Calculated properties

We ran a collision-limit estimate on PBE0-D3(BJ) on the gas-phase reaction NbCl4(NH2) → NbCl4 + NH2 (remark: not checked against measurements) and found that its log10 of an upper bound on the high-pressure rate constant in s⁻¹ at 200 °C is -11.2, its log10 of an upper bound on the high-pressure rate constant in s⁻¹ at 300 °C is -6.1 and its log10 of an upper bound on the high-pressure rate constant in s⁻¹ at 400 °C is -2.5. When Cu on Si's site in zinc-blende SiGe [F-43m] (an ordered alloy, charge 0, spin 1/2, about Cs symmetry, nucleus: Ge with 1 Cu at 2.39 Å and 3 Si at 2.39 to 2.40 Å, with the most spin) is calculated with PBEsol on HSE06 geometries (remark: not the lowest state that a search found; not HSE06's ground state; probably depends on the cell's size; a mean over unlike nuclei or directions; sensitive to the k-mesh; rough, as it's sensitive to the k-mesh; the isotropic part lacks core polarization), the isotropic ⁷³Ge hyperfine constant is -43.6 MHz and the ⁷³Ge axial hyperfine parameter b (defined by A∥ = a + 2b) is -8.23 MHz. We ran PBEsol on HSE06 geometries on Zn at the Si position (ZnSi) in 4H-silicon carbide [P63mc] (4H polytype, charge +1, spin 3/2, on the hexagonal site of Si, about C3v symmetry, nucleus: C with 4 Si at 1.88 to 1.89 Å, 2.95 Å from the atom with the most spin, mean of 6 alike) and found that its ¹³C Fermi contact term a is 2.11 MHz, its dipolar ¹³C hyperfine coupling constant T (A∥ = a_iso + 2T) is 1.92 MHz and its atomic spin population (Voronoi partitioning) is 0.062 electrons. When cleavage of chlorine from surface-bound SiClF, with SiF and Cl both staying adsorbed, on TaSi2(10-12) terminated by silicon is calculated with RPBE//rev-vdW-DF2 (remark: the saddle is mainly another motion than the bond's breaking), the forward activation barrier from the adsorbed reactant is 0.32 eV. When an ordered monolayer of the carboxylic acid C11H5F17O2 (R-COOH → RCOO* + H*, R = 1H,1H,2H,2H-perfluorodecyl, H* on a surface anion) on bare m-HfO2(001) surface (molecules packed at 3.79 per nm², 1 to a cell) is calculated with BEEF-vdW on rev-vdW-DF2 geometries (remark: this kind of calculation missed its lab check; such changes were mostly too negative; includes a rearrangement of the surface), the coating-induced work function change Δφ from the vacuum level shift under flat-band conditions is 0.06 eV. When the MoO2H⁺ (rearranged) + Cl + 2e⁻ channel in the electron ionization of gas-phase MoO2HCl is calculated with PBE0-D3(BJ)//ωB97X-D3(BJ) (remark: not checked against measurements), the 0 K thermochemical threshold energy is 12.39 eV. We ran LAK on r²SCAN geometries on an O atom (bonded to 3 In at 2.03 to 2.11 Å) in In2O3 in the amorphous phase (defect-free, melt-quenched sample 4) (remark: such values missed their lab check; a learned potential made the glass) and found that its ¹⁷O C_Q is 2.66 MHz. We ran RPBE//r²SCAN+rVV10 on the removal of one surface atom as Cu(g) on Cl adsorbed on clean Cu(110), coverage 8.4 nm⁻² (surface unit cell of 0.72 nm²) (remark: not checked against measurements; an upper bound) and found that its removal energy at the easiest site found, with any ligands taken from the surface is 3.10 eV. We ran binary-encounter-Bethe (BEB) theory on Hartree-Fock orbitals with an ωB97M-V threshold on gaseous MoCl4(PMe3) (name: tetrachloro(trimethylphosphine)molybdenum) (remark: not checked against measurements; Hartree-Fock's electronic state may differ from DFT's) and found that its Maxwell-averaged electron ionisation rate coefficient ⟨σv⟩ at Te = 2 eV is 7e-16 m³/s, its Maxwell-averaged electron ionisation rate coefficient ⟨σv⟩ at Te = 3 eV is 5.4e-15 m³/s, its Maxwell-averaged electron ionisation rate coefficient ⟨σv⟩ at Te = 5 eV is 3.6e-14 m³/s and its Maxwell-averaged electron ionisation rate coefficient ⟨σv⟩ at Te = 10 eV is 1.9e-13 m³/s. We ran rev-vdW-DF2 with HSE06 band edges on Hf at the In position (HfIn) in indium(III) antimonide (InSb) (chemical potentials referenced to the elemental phases) (remark: an unsure finite-size correction; not checked against measurements) and found that its formation energy with the Fermi level at midgap is 0.67 eV and its defect charge state q (EF at midgap) is 1 e. When the reaction N2H4 → NHNH2* + H* (dissociative adsorption) on O-precovered Ru(0001) (0.25 ML, hcp hollows, 2×2 overlayer) (surface cell area 1.01 nm²) is calculated with transition-state theory on r²SCAN+rVV10 (remark: this method missed its lab check on barriers), the log10 of the rate constant in s⁻¹ from the adsorbed state at 100 °C is 7.4, the log10 of the rate constant in s⁻¹ from the adsorbed state at 200 °C is 8.4, the log10 of the rate constant in s⁻¹ from the adsorbed state at 300 °C is 9.1 and the log10 of the rate constant in s⁻¹ from the adsorbed state at 400 °C is 9.6. We ran ωB97M(2)//PBE0-D3(BJ) on the gas-phase reaction AlH2(NHtBu) → AlH2(NH2) + Me2C=CH2 (remark: not checked against measurements) and found that its ΔH(298 K) of reaction is 61.3 kJ/mol. When the gas-phase reaction BiH2(OEt) → BiH2 + OEt is calculated with a collision-limit estimate on r²SCAN-D4//PBE0-D3(BJ) (remark: not checked against measurements), the log10 of an upper bound on the high-pressure rate constant in s⁻¹ at 200 °C is -4.6, the log10 of an upper bound on the high-pressure rate constant in s⁻¹ at 300 °C is -0.5 and the log10 of an upper bound on the high-pressure rate constant in s⁻¹ at 400 °C is 2.4. We ran ωB97M-V//ωB97X-D3(BJ) on the gas-phase dissociative ionization e⁻ + ZnCl(NEt2) → Zn(NEt2)⁺ + Cl + 2 e⁻ (remark: not checked against measurements) and found that its 0 K thermochemical threshold energy is 11.79 eV. When gaseous SiH2(CF3) (name: dihydrido(trifluoromethyl)silicon) is calculated with ωB97M-V//ωB97X-D3(BJ), the positive-ion energy change on relaxing from the neutral's geometry (ion undergoes rearrangement) is -2.82 eV and the anion energy change on optimisation from the neutral molecule's geometry is -0.63 eV. We ran transition-state theory on HSE06-D3(BJ)//r²SCAN+rVV10 on the reaction C3H9OSi* + H* → C3H10OSi at a full inhibitor layer of hexamethyldisilazane (bound by SiMe3(NHSiMe3) + H* → SiC3H9* + SiC3H11N; 2.8 per nm²) on a-SiO2 with a surface OH coverage of 4.1 per nm² (1.45 nm² surface unit cell) (remark: r2SCAN+rVV10 missed its lab check on layers' densities and losses; a lower path may exist; an unconfirmed saddle; one patch of a glass that a learned potential made; the loss may only thin the layer; the slab has a lower form; with estimated vibrations) and found that its log10 of the net rate per site in s⁻¹ at 150 °C, for this reaction in the absence of competing ones is -7.2, its log10 of the net rate per site in s⁻¹ at 250 °C, for this reaction in the absence of competing ones is -2.5, its log10 of the net rate per site in s⁻¹ at 350 °C, for this reaction in the absence of competing ones is 0.2 and its log10 of the net rate per site in s⁻¹ at 450 °C, for this reaction in the absence of competing ones is 2.1. We ran PBE0-D3(BJ) on gaseous AgCl(N2) and found that its permanent dipole moment is 6.24 D, its E_HOMO is -7.53 eV, its theoretical E_gap (HOMO-LUMO) is 5.13 eV, its ZPVE is 21.7 kJ/mol, its S°_298 is 310 J/(mol K) and its ω of the strongest IR band (harmonic) is 2463 1/cm. When heavily Sn-doped Si3Ge (P-4m2) with 0.694% substitution on the Si sublattice (2.5×10²⁰ cm⁻³) (ordered alloy, periodic array of neutral dopants, site beside 2 Si and 2 Ge, at the undoped r2SCAN lattice, site symmetry mm2, no spin-orbit coupling) is calculated with TASK on r²SCAN geometries (remark: not checked against measurements; another form is close in energy, and other methods may prefer it), the doped-to-undoped conduction band velocity ratio at the filling level for one electron per dopant, corrected for supercell band folding is 1, the conduction-band unfolding weight at the nominal Fermi energy for one electron per impurity is 99 %, the relative Sn weight in conduction-band states at the one-electron-per-dopant filling level is 0.5 % and the replaced-atom character of the undoped conduction band at the energy corresponding to a filling of one electron per dopant is 0.5 %. When a Zn atom (bonded to 5 O; to 4 O without the defect; 2.72 Å from the defect) at interstitial H (charge -1; as a hydroxyl; nearest metals Zn at 2.3 Å, Zn at 2.4 Å, Zn at 2.5 Å, Zn at 2.7 Å and Zn at 2.9 Å) in amorphous In-Zn oxide (In:Zn = 1:3) is calculated with LAK on r²SCAN geometries (remark: such values missed their lab check; a learned potential made the glass; it may ionize in a larger cell; metals trap two of the electrons, and in HSE06 such forms are almost never as stable as charge +1; includes a lasting rearrangement of the glass; the sign means little, as η is near 1), the ⁶⁷Zn C_Q is 14.5 MHz. When an In atom (neighbours O at 2.13, 2.16, 2.23, 2.23 and 2.51 Å; H at 1.85 Å; nearest metal In at 3.27 Å; 1.85 Å from the defect) at an O vacancy holding one H (charge -1; as H on metal; the missing O was bonded to 3 In; nearest metals In at 2.1 Å, In at 2.1 Å, In at 3.1 Å, In at 3.6 Å and Ga at 3.7 Å) in amorphous In-Ga-Zn oxide (In:Ga:Zn = 10:1:1) is calculated with HSE06 ΔSCF on r²SCAN geometries (remark: not checked against measurements; a learned potential made the glass; it may ionize in a larger cell; metals trap two of the electrons, and in HSE06 such forms are almost never as stable as charge +1; includes a lasting rearrangement of the glass; without the cell's charged background, about 0.2 eV higher per unit of positive charge), the In 3d core-level shift (CLS) from the mean In binding energy in the pristine film is -0.03 eV. When the aqueous oxidation of the Si-Ge bond of SiH2F-GeH3 (a cluster model of SiGe) by HO2⁻ (3 further explicit waters, etchant at 1 mol/L, multistep oxidation) is calculated with LC-ωPBE-D3(BJ)/SMD//B3LYP-D4 (remark: this method missed its lab check; the change with temperature is unreliable; another path, with a much lower barrier, may be taken instead; ωB97M-V's barriers for Ge and SiGe are far above those from measured etch rates), the base-10 logarithm of the per-bond Eyring rate in s⁻¹ at 80 °C and an etchant concentration of 1 mol L⁻¹ is 4.7. We ran r²SCAN ΔSCF on r²SCAN+rVV10 geometries on an O atom (bonded to Ti of the surface; one of 3 alike) of reacted O3 (split into 3 × O (on Ti)) on clean (100)-oriented TiN surface (adsorbed at a surface density of 0.86 × 10¹⁴ per cm²) (remark: not checked against measurements; other products may be lower) and found that its O 1s core-level shift (CLS) in binding energy from O bonded to O in the free O3 molecule, after addition of the adsorbate-free work function is -10.36 eV, its O 1s BE shift due to initial-state effects (reference: O attached to one O in an isolated O3 molecule, after addition of the work function of the surface without adsorbate) is -6.19 eV and its O 1s final-state shift with respect to O bound to O in gas-phase O3 after addition of the adsorbate-free substrate's work function is -4.17 eV. We ran rev-vdW-DF2//r²SCAN+rVV10 on the etch step *ReCl4 + *Cl → ReCl5(g) (the Re is an adatom, and takes Cl from the terrace) on Re(0001) with its terrace covered by 5.7 Cl per nm² (surface unit cell of 1.05 nm²) (remark: not checked against measurements; the open-shell product is less sure) and found that its energy of reaction with the products at infinite separation is 4.24 eV. We ran harmonic transition-state theory on optB88-vdW//rev-vdW-DF2 on the reaction Al(C2H5)Br2* → Al(C2H5)Br* + Br* on Al-terminated Al3Ta(110) (remark: the same calculation in rev-vdW-DF2 missed its lab check on barriers; no saddle was found on the path) and found that its log10(kf/s⁻¹) at 200 °C is 9.5, its log10(kf/s⁻¹) at 300 °C is 10.3, its log10(kf/s⁻¹) at 400 °C is 10.9 and its log10 of the probability of reaction per surface impingement from the gas at 300 °C is 0.0.